DFT results

1. Nb5Sn (Cmmm): r²SCAN work of adhesion to MgO(001) (r2SCAN) 0.54 J m⁻², Wad/W_coh on MgO(001) (r2SCAN) 0.15
2. Zr4MnCu (P4/mcc): r²SCAN work of adhesion to MgO(001) (r2SCAN) 1.13 J m⁻², Wad/W_coh on MgO(001) (r2SCAN) 0.32
3. rhodium silicide (RhSi) (P21/c): r²SCAN work of adhesion to MgO(001) (r2SCAN) 0.47 J m⁻²
4. Mn5Si3-type Y5Si3, partner: MgO(001), face: (1 0 0): r²SCAN work of adhesion to MgO(001) (r2SCAN) 0.53 J m⁻², Wad/W_coh on MgO(001) (r2SCAN) 0.19
5. Sn2Sr3Li2 (Immm), partner: MgO(001), face: (0 0 1): r²SCAN work of adhesion to MgO(001) (r2SCAN) 0.21 J m⁻², Wad/W_coh on MgO(001) (r2SCAN) 0.30, MgO(001) interface energy σ_int from r2SCAN DFT 1.23 J m⁻²
6. ZnAgHf4 (P4/mmm): r²SCAN work of adhesion to MgO(001) (r2SCAN) 0.42 J m⁻²
7. CuNi9Ta2 (P4/mmm): r²SCAN work of adhesion to MgO(001) (r2SCAN) 0.59 J m⁻²
8. AlW (P4/nmm): r²SCAN work of adhesion to MgO(001) (r2SCAN) 0.30 J m⁻², MgO(001) interface energy σ_int from r2SCAN DFT 2.10 J m⁻², Wad/W_coh on MgO(001) (r2SCAN) 0.12
9. W7Mo (Im-3m): r²SCAN work of adhesion to MgO(001) (r2SCAN) 0.52 J m⁻²
10. β-tin: r²SCAN work of adhesion to MgO(001) (r2SCAN) 0.09 J m⁻², MgO(001) interface energy σ_int from r2SCAN DFT 1.51 J m⁻², Wad/W_coh on MgO(001) (r2SCAN) 0.09
11. WSi (P213), partner: MgO(001): r²SCAN work of adhesion to MgO(001) (r2SCAN) 0.66 J m⁻²
12. CrB-type yttrium monosilicide: r²SCAN work of adhesion to MgO(001) (r2SCAN) 0.42 J m⁻², MgO(001) interface energy σ_int from r2SCAN DFT 1.76 J m⁻², Wad/W_coh on MgO(001) (r2SCAN) 0.19
13. Sn6PdSr2 (P-3m1): r²SCAN work of adhesion to MgO(001) (r2SCAN) 0.24 J m⁻², MgO(001) interface energy σ_int from r2SCAN DFT 1.28 J m⁻², Wad/W_coh on MgO(001) (r2SCAN) 0.28
14. In4SbAs3 (P-43m): r²SCAN work of adhesion to MgO(001) (r2SCAN) 0.12 J m⁻², Wad/W_coh on MgO(001) (r2SCAN) 0.12
15. Hf5Sn4 (P63/mcm): r²SCAN work of adhesion to MgO(001) (r2SCAN) 0.85 J m⁻², Wad/W_coh on MgO(001) (r2SCAN) 0.30